tetragonal Zr5Te4 in I4/m, tetragonal, (001) plane strained biaxially by -4.5%, remaining dimensions unchanged by revTPSS => DOS within ~0.2 eV of EF 0.558 states/eV per atom
orthorhombic Ni2Se in Cmcm, orthorhombic by HSE06 => DOS within ~0.2 eV of EF 0.523 states/eV per atom
tetragonal Rh4Cu2In2BC in I4/mmm, tetragonal by HSE12 => DOS within ~0.2 eV of EF 0.162 states/eV per atom
trigonal NiCo4Pd in P3m1, trigonal, with the lattice vectors of PtCo4Pd by LDA => DOS within ~0.2 eV of EF 0.959 states/eV per atom, spin polarization around the Fermi energy -63.71 %, largest on-site spin moment 1.828 Bohr magnetons
rhombohedral Pd2AuBi4 in R-3m, rhombohedral, pressure: 3 GPa by r2SCAN => DOS within ~0.2 eV of EF 0.361 states/eV per atom
tetragonal HfWN in P4/nmm, tetragonal by r²SCAN+rVV10 => DOS within ~0.2 eV of EF 0.401 states/eV per atom
orthorhombic Zr3V in Cmcm, orthorhombic by vdW-DF2 => DOS within ~0.2 eV of EF 1.299 states/eV per atom
tetragonal U2BiN2 in I4/mmm, tetragonal, +0.8% biaxial strain parallel to (001) by PBEsol => DOS within ~0.2 eV of EF 1.693 states/eV per atom, spin polarization around the Fermi energy 96.83 %, largest on-site spin moment 1.194 Bohr magnetons, E(ε) − E(0) 1.801 meV/atom, average in-plane normal stress (+ tensile, − compressive) 1.813 GPa
orthorhombic SrCuSe2 in Cmcm, orthorhombic, with the lattice vectors of SrCuS2 by vdW-DF-cx => DOS within ~0.2 eV of EF 0.131 states/eV per atom
monoclinic Pt2Ni3B2 in C2/m, monoclinic, pressure: 4.5 GPa by r²SCAN+rVV10 => DOS within ~0.2 eV of EF 0.448 states/eV per atom
tetragonal NiAg6 in I4/mmm, tetragonal by r2SCAN => DOS within ~0.2 eV of EF 0.413 states/eV per atom
ScIr2Al in Fm-3m, on the lattice of ScIr2Cd by optB86b-vdW => DOS within ~0.2 eV of EF 0.129 states/eV per atom, Hill shear modulus 75.51 GPa, aggregate Young's modulus Y (VRH) 188.5 GPa, C11 224.5 GPa, C12 74.92 GPa, C44 75.99 GPa
Sc4CdCu2Zn in R-3m, +1.5% biaxial strain in the (0001) plane, other dimensions held by HSEsol+SOC => DOS within ~0.2 eV of EF 0.569 states/eV per atom, E(ε) − E(0) 5.447 meV/atom, average in-plane normal stress (+ tensile, − compressive) 3.031 GPa
TaRh2Al in P4/mmm, -3% uniaxial strain along [110], other dimensions held by BEEF-vdW => DOS within ~0.2 eV of EF 0.505 states/eV per atom, average vF 5.936 10⁵ m/s, E(ε) − E(0) 14.67 meV/atom, longitudinal stress in uniaxial tension (+) or compression (−) -10.56 GPa
tetragonal Au2SnSb in P4/mmm, tetragonal, uniaxial [110] strain of +1.6%, laterally clamped by PBEsol+D3 => DOS within ~0.2 eV of EF 0.456 states/eV per atom, average vF 11.13 10⁵ m/s
trigonal Ag4In3Sn2Sb in P3m1, trigonal by LDA => DOS within ~0.2 eV of EF 0.389 states/eV per atom